{"formula": "amorphous Sn72Zn13Si10In5 oxide", "xc": "r²SCAN with HSE06's shift", "remark": "a learned potential made the glass", "calculated E_g (Tauc) [eV]": 2.33, "refractive index at a wavelength of 633 nm": 2.020}
{"formula": "a-Te0.58As0.32Si0.1", "xc": "r2SCAN meta-GGA", "remark": "a learned potential made the glass", "ε_s": 19.6}
{"formula": "a-InSnZnOx (In:Sn:Zn = 38:38:24)", "xc": "r2SCAN meta-GGA", "remark": "a learned potential made the glass", "ε_s": 15.3}
{"formula": "a-In0.63Al0.29Zn0.08O1.46", "xc": "r2SCAN meta-GGA", "remark": "a learned potential made the glass", "ε_s": 14.0}
{"formula": "amorphous Si82B9Sr9 oxynitride with 59% N", "xc": "r²SCAN with HSE06's shift", "remark": "a learned potential made the glass", "calculated E_g (Tauc) [eV]": 4.88, "refractive index at a wavelength of 633 nm": 1.833}
{"formula": "a-Si0.89Y0.11Ox", "xc": "r²SCAN+rVV10", "remark": "a learned potential made the glass", "dens. [g/cm3]": 2.540, "elastic modulus [GPa]": 56.5, "average cation coordination": 4.15, "mean bond distance [Å]": 1.709, "formation energy per atom (E_form) [eV per atom]": -3.04}
{"formula": "amorphous Y56Si44 oxide", "xc": "r2SCAN meta-GGA", "remark": "a learned potential made the glass", "ε_s": 12.8}
{"formula": "Co0.7Ta0.18B0.12 metallic glass", "xc": "r2SCAN meta-GGA", "remark": "a learned potential made the glass", "dens. [g/cm3]": 10.96, "average coordination number Z": 12.1, "mean bond distance [Å]": 2.523, "formation energy per atom (E_form) [eV per atom]": 0.000731}
{"formula": "a-Si0.58B0.42O1.79", "xc": "r²SCAN+rVV10", "remark": "a learned potential made the glass", "dens. [g/cm3]": 2.081, "elastic modulus [GPa]": 43.6, "average cation coordination": 3.58, "mean bond distance [Å]": 1.530, "formation energy per atom (E_form) [eV per atom]": -2.80}
{"formula": "a-Si0.53Ba0.35Al0.12O1.59", "xc": "r2SCAN meta-GGA", "remark": "a learned potential made the glass", "ε_s": 8.93}
{"formula": "a-Se0.56Si0.44", "xc": "r²SCAN with HSE06's shift", "remark": "a learned potential made the glass", "refractive index at a wavelength of 1550 nm": 2.333}
{"formula": "a-S0.43Ge0.28Te0.22Se0.07", "xc": "r²SCAN with HSE06's shift", "remark": "a learned potential made the glass; this method failed a lab check: Tauc gap, between like materials", "calculated E_g (Tauc) [eV]": 1.44}
{"formula": "a-Ta0.74Mg0.19Al0.07O2.15", "xc": "r²SCAN with HSE06's shift", "remark": "a learned potential made the glass", "calculated E_g (Tauc) [eV]": 4.78, "refractive index at a wavelength of 633 nm": 2.039}
{"formula": "a-Al0.29Si0.27Mg0.23K0.21O1.31", "xc": "r²SCAN with HSE06's shift", "remark": "a learned potential made the glass", "calculated E_g (Tauc) [eV]": 5.46, "refractive index at a wavelength of 633 nm": 1.555}
{"formula": "a-Ta0.41Zn0.24Ti0.23W0.12O2.08", "xc": "r2SCAN meta-GGA", "remark": "a learned potential made the glass", "ε_s": 18.3}
{"formula": "a-In0.35Al0.27Zn0.2Sn0.18O1.49", "xc": "r2SCAN meta-GGA", "remark": "a learned potential made the glass", "ε_s": 12.8}
{"formula": "a-Te0.76Ga0.24", "xc": "r²SCAN+rVV10", "remark": "a learned potential made the glass", "dens. [g/cm3]": 5.460, "elastic modulus [GPa]": 22.7, "average coordination number Z": 2.86, "mean bond distance [Å]": 2.725, "formation energy per atom (E_form) [eV per atom]": -0.131}
{"formula": "a-Si-N-B (36 at.% N and 5 at.% B, balance Si, 2.596 g/cm3)", "xc": "r²SCAN+rVV10", "remark": "a learned potential made the glass", "elastic modulus [GPa]": 166, "average coordination number Z": 3.60, "mean bond distance [Å]": 1.970, "formation energy per atom (E_form) [eV per atom]": -0.513, "pressure [GPa]": -0.76}
{"formula": "a-Si0.57Y0.38Al0.05O1.78", "xc": "r2SCAN meta-GGA", "remark": "a learned potential made the glass", "ε_s": 8.79}
{"formula": "amorphous silicon boron aluminum oxynitride (Si0.6B0.22Al0.18O0.881N0.612)", "xc": "r²SCAN+rVV10", "remark": "a learned potential made the glass", "dens. [g/cm3]": 2.562, "elastic modulus [GPa]": 130, "average cation coordination": 3.79, "mean bond distance [Å]": 1.660, "formation energy per atom (E_form) [eV per atom]": -2.06}
{"formula": "a-Hf0.59La0.35Si0.06O1.82", "xc": "r²SCAN+rVV10", "remark": "a learned potential made the glass", "dens. [g/cm3]": 7.863, "elastic modulus [GPa]": 113, "average cation coordination": 6.40, "mean bond distance [Å]": 2.241, "formation energy per atom (E_form) [eV per atom]": -3.72}
{"formula": "amorphous hafnium silicon aluminum oxynitride (Hf0.67Si0.21Al0.12O1.798N0.095)", "xc": "r2SCAN meta-GGA", "remark": "a learned potential made the glass", "ε_s": 14.3}
{"formula": "amorphous indium tungsten oxide (W/(In+W) = 0.09)", "xc": "r²SCAN with HSE06's shift", "remark": "a learned potential made the glass", "calculated E_g (Tauc) [eV]": 2.62, "refractive index at a wavelength of 633 nm": 2.139}
{"formula": "amorphous Nb36Ta34Zr30 oxide", "xc": "r²SCAN+rVV10", "remark": "a learned potential made the glass", "dens. [g/cm3]": 5.918, "elastic modulus [GPa]": 105, "average cation coordination": 5.96, "mean bond distance [Å]": 2.027, "formation energy per atom (E_form) [eV per atom]": -3.13}